Within PET-MAD-S 1.6 (machine-learned potential), CdSbS2Br (No. 12) (+3% strain along the [100] axis, no transverse cell relaxation) is found to have an E_strain of 3.237 meV per atom and a uniaxial stress σ (positive in tension) of 1.304 GPa.

ZnGeN2 (No. 160) ([0001] axis strained uniaxially by -1%) was studied in PBE, where its E_strain equals 0.944 meV per atom and its uniaxial stress σ (positive in tension) equals -2.623 GPa.